compound, symmetry, case, theory, remark, magnetic moment per atom [Bohr magnetons per atom], experiment
MnFe3PtPd, Pmm2, "(110) surface, 4.3 Å film", r2SCAN meta-GGA, -, 2.38, -
Mn2Zr2CGe2, I4/mmm, "(100) surface, 7.6 Å film", r2SCAN meta-GGA, -, 0.96, -
Cd2Pr, P6/mmm, "(10-10) facet, d_slab = 8.8 Å", DFT (PBEsol), -, 0.98, -
B2CoCr2, P4/mbm, "(101) facet, d_slab = 9.1 Å", DFT (PBEsol), doubtful, 0.02, -
O6Ti2W, -, "(10-10) slab, thickness ≈ 13 Å, indices referred to the ordered cell", LDA+U, -, 0.00, -
GeMnY, -, "(001) slab, thickness ≈ 14 Å, indices referred to the ordered cell", HSE06 hybrid DFT, -, 1.23, -
O5TiV2, Cmcm, -, r2SCAN+D3(BJ)-ATM, -, 0.50, -
Eu5Pd2, C2/c, "(001) facet, d_slab = 3.8 Å", DFT (PBEsol), -, 5.12, -
CuNi3, R-3m, "(11-20) facet, d_slab = 4.9 Å", HSE06 hybrid DFT, -, 0.74, -
diiron trioxide, R-3c, -, DFT-LDA, -, 0.40, "saturation moment per atom 0.002 μB (α (hematite), in a saturating field, along perpendicular to [111], weak ferromagnetic moment of canted antiferromagnet)"
Ir4Mn, I4/m, -, DFT (PBEsol), not the ground state, 0.38, -
CoLa2O6Pt, P2_1/c, "(010) facet, d_slab = 11.6 Å", optB88-vdW, -, 0.30, -